α-cristobalite SiO2(101) with 4.9 single silanols per nm², etch step (*O)2(*S)SiF + H(g) → (*O)2SiHF + *S• (H• breaking the Si-S back bond, from the Si side; S in place of one of the site's O neighbours), 1.63 nm² cell by RPBE//r2SCAN+rVV10 (remark: not checked against measurements) → energy of adsorption before reaction (negative = favourable) 0.08 eV, product energy relative to the separated reactants 0.42 eV